SnPb₂CdTe₄ [P2/m] | PBEsol | bulk modulus: 48 GPa
NiSe2 [P-3m1] | LDA (VWN) | calculated energy gap: 0.00 eV
HfTa2NbN4 [P3m1], (11-20) surface, 7.5 Å film | HSE06 | calculated energy gap: 0.00 eV
Pb₅S₃Se₂ [C2/m], point defect N_S (site 1 of 2), 1 in every 9 substituted | HSE06 | calculated width of the largest electronic gap close to E_F: 0.737 eV | calculated highest occupied to lowest unoccupied eigenvalue gap: 0.000 eV
Cd₄Se₃Te [Pm] | DD-r²SCANH | calculated width of the largest electronic gap close to E_F: 1.584 eV | calculated highest occupied to lowest unoccupied eigenvalue gap: 1.584 eV
FeIr4Rh3 [C2/m], (010) surface, 4.0 Å film | r2SCAN (remark: doubtful) | mean distance to the closest neighbouring atom: 2.503 Å | geometric slab thickness excluding atomic radii: 2.507 Å | smallest interatomic separation: 2.378 Å
MgAg2TiS4 [I-4] | PBEsol | bulk modulus: 65 GPa
Y6BSe3S2 [C2/m] | PBEsol | volume: 21.5 Å³/atom
LaInAl [Pnma], neutral In-on-La antisite, 24-atom cell | r2SCAN | avg. 1NN radial relaxation around the defect (+ outward, − inward): 0.000 Å | maximum atomic displacement in the host lattice: 0.150 Å
MoO₃-II, point defect Zn_Mo, Zn doping level: 12.5% | HSE06 | calculated highest occupied to lowest unoccupied eigenvalue gap: 1.538 eV | total magnetic moment per cell: 4 μ_B | maximum local spin moment: 1.652 μ_B
Ru₅Pt [P6̄m2], (112̄0)-oriented surface, slab thickness = 6.8 Å | LDA (remark: doubtful: it includes the strain energy of another functional's geometry) | surface energy σ: 3.82 J/m²
HfTi2CrC4 [C2/m], (010) surface, 7.7 Å film | PBEsol | surface energy σ: 3.19 J/m²
Ti₂WCu [P4/mmm] | EAM (force field) (remark: doubtful: it relaxed to a cell whose proportions differ from the given one's by over 8%) | bulk modulus: 159 GPa
TaNbW4Mo2 [P-4m2] | SCAN | D(E) averaged from about 0.4 eV below to about 0.4 eV above E_F: 0.409 states/eV per atom
L12 Ni3Ge [Pm-3m], Sn substituting for Ge, 1 in 8 | LDA (remark: doubtful: it includes the strain energy of another functional's geometry) | ΔE_sub: 0.90 eV
Co₆BSiGe [P6̄] | SevenNet-0 (machine-learned potential) (remark: doubtful: it relaxed to a cell whose proportions differ from the given one's by over 8%) | E_form: -0.33 eV atom⁻¹
Cd₃HgTe₄ [P3m1], (112̄0)-oriented surface, slab thickness = 4.6 Å | LDA | calculated energy gap: 2.26 eV [measured: Cd0.75Hg0.25Te (alloy, F-43m): optical gap 1.15 eV (film, electrodeposited as x = 0.72, annealed at 300 C with Hg loss, optical absorption)]
Ga₂AlAs₃ [Cc] | PBEsol | orientationally averaged effective hole mass (harmonic average): 0.156 m₀ | Voigt–Reuss–Hill shear modulus: 40.95 GPa | Young's modulus (Voigt–Reuss–Hill average): 102.9 GPa | polycrystalline Poisson's ratio ν (Hill average): 0.256 | hardness (Vickers, empirical estimate): 6.184 GPa
Zr₄Ag [I4/m], (110)-oriented surface, slab thickness = 15.1 Å | r2SCAN | mean distance to the closest neighbouring atom: 2.963 Å | geometric slab thickness excluding atomic radii: 13.49 Å | smallest interatomic separation: 2.844 Å
Mg4CdTe5 [R3m], (11-20) surface, 9.1 Å film | PET-MAD-S 1.6 (machine-learned potential) | surface energy σ: 0.36 J/m²
AsSeCl [C2/m], 2D form, 2-layer stack | r²SCAN+D3(BJ) | calculated minimum direct band gap: 1.400 eV
HfTi₂Mo₉ [Immm] | WC | D(E) averaged from about 0.4 eV below to about 0.4 eV above E_F: 0.702 states/eV per atom
Zr₃S₅Te, 2D form | GFN1-xTB (tight binding) | calculated width of the largest electronic gap close to E_F: 0.842 eV | calculated highest occupied to lowest unoccupied eigenvalue gap: 0.842 eV
Zr₂TiRh₃ [Immm], neutral point defect Rhᵢ, cell size N_atoms = 36 | r²SCAN+rVV10 | D(E) averaged from about 0.4 eV below to about 0.4 eV above E_F: 0.555 states/eV per atom